Simulation summary

We ran r2SCAN on a carbon-for-oxygen substitution complexed with a magnesium-for-zirconium substitution (C_O–Mg_Zr) in monoclinic ZrO2 (charge +2, on the O site with 3 Zr at 2.05 to 2.16 Å) and found that its mean QTAIM charge q(O) of 2 atoms 3.2 Å from the centre of the defect is -1.31 e, its q_Bader(Zr) for one atom 3.3 Å from the defect center is 2.62 e, its q_Bader(O) for one atom 3.3 Å from the defect center is -1.39 e, its q_Bader(Zr) for one atom 3.4 Å from the defect center is 2.68 e, its mean Bader charge on the 2 O atoms in the lower-valued of 2 groups at 3.5 Å from the defect centre is -1.33 e and its Bader charge of one O atom 3.5 Å from the defect center (higher value of the 2 types at that distance) is -1.30 e.

We ran r2SCAN on a carbon-for-silicon substitution complexed with a lithium interstitial (C_Si–Li_i) in quartz (SiO2) (P3221, trigonal) (charge -1) and found that its q_Bader(O) for one atom 4.0 Å from the defect center is -1.63 e, its q_Bader(O) for one atom 4.2 Å from the defect center is -1.63 e, its q_Bader(Si) for one atom 4.2 Å from the defect center is 3.23 e, its q_Bader(O) for one atom 4.4 Å from the defect center is -1.62 e, its q_Bader(O) for one atom 4.6 Å from the defect center is -1.62 e and its q_Bader(Si) for one atom 4.7 Å from the defect center is 3.23 e.

We ran r2SCAN on a niobium-for-gallium substitution (Nb_Ga) in β-Ga2O3 (charge +2, on the Ga site with 6 O at 1.94 to 2.07 Å) and found that its mean QTAIM charge q(O) of 2 atoms 1.9 Å from the centre of the defect is -1.22 e, its mean QTAIM charge q(O) of 2 atoms 2.0 Å from the centre of the defect is -1.27 e, its mean QTAIM charge q(O) of 2 atoms 2.1 Å from the centre of the defect is -1.31 e, its q_Bader(Ga) for one atom 3.1 Å from the defect center is 2.00 e, its mean QTAIM charge q(Ga) of 3 atoms 3.2 Å from the centre of the defect is 2.00 e and its q_Bader(O) for one atom 3.3 Å from the defect center is -1.29 e.

When an O atom (bonded to C) of intact adsorbed CoCp(CO)2 on bare Ir(111) surface (coverage 0.98 per nm²) is calculated with r2SCAN on r2SCAN+rVV10 geometries (remark: partly dissociated, with a bond stretched by over 18%; at best metastable, as a reacted form is lower), the Bader atomic charge q(O) in the electronic ground state is -1.15 e, the final-state partial charge on O from Bader analysis, including the charge of the core hole is -0.74 e and the ΔN_Bader of the adsorbate (core-hole state minus ground state, overestimates charge transfer) is 0.88.